{"formula": "C4H3N3", "sg": "Pc, No. 7", "case": "at p = 1.5 GPa", "xc": "HSE06+D3(BJ)", "calculated Eg (direct) [eV]": 5.562}
{"formula": "pyrochlore Bi2Sn2O7", "sg": "Fd-3m", "case": "-2% biaxial strain in the (110) plane", "xc": "HSE06", "calculated Eg (direct) [eV]": 4.173, "strain energy [meV/atom]": 11.03, "direction-averaged in-plane stress σip (positive for tension) [GPa]": -6.409}
{"formula": "hafnium(II) chloride", "sg": "Fmm2, No. 42", "case": "constrained to the TiCl2 lattice", "xc": "LDA", "calculated Eg (direct) [eV]": 1.515}
{"formula": "InGaAl2P2SbAs", "sg": "Cm", "case": "-3% biaxial strain in the (010) plane, other dimensions held", "xc": "PBEsol", "calculated Eg (direct) [eV]": 0.183}
{"formula": "Sr10N4SeS3", "sg": "P1, No. 1", "xc": "HSE03", "calculated Eg (direct) [eV]": 1.534, "harmonic mean of the directional hole effective masses [m₀]": 2.038}
{"formula": "WMoSSe3", "sg": "P2_1/m, No. 11", "xc": "GFN1-xTB (tight binding)", "remark": "doubtful: it relaxed to a cell whose proportions differ from the given one's by over 8%", "calculated Eg (direct) [eV]": 1.487}
{"formula": "As4GeS8", "sg": "F-43m, No. 216", "case": "at p = 4.5 GPa", "xc": "HSE06", "calculated Eg (direct) [eV]": 2.083, "median photon energy of the optical transitions [eV]": 4.415}
{"formula": "tetragonal lanthanum orthovanadate", "sg": "I4_1/amd, No. 141", "case": "+2% strain along [100], no Poisson relaxation", "xc": "HSE06", "calculated Eg (direct) [eV]": 4.572}
{"formula": "Ba4Sn2SO7", "sg": "C2/m, No. 12", "xc": "mBEEF", "calculated Eg (direct) [eV]": 2.615}
{"formula": "Cu2InAlS2Se2", "sg": "P1", "xc": "PBEsol", "calculated Eg (direct) [eV]": 0.529}
{"formula": "BaGe3O4", "sg": "P-62c, No. 190", "case": "biaxially strained by +0.8% in the (10-10) plane", "xc": "GW (G0W0 from HSE06)", "calculated Eg (direct) [eV]": 3.749}
{"formula": "YCuTe2", "sg": "P-3m1, No. 164", "xc": "HSE06", "calculated Eg (direct) [eV]": 1.248}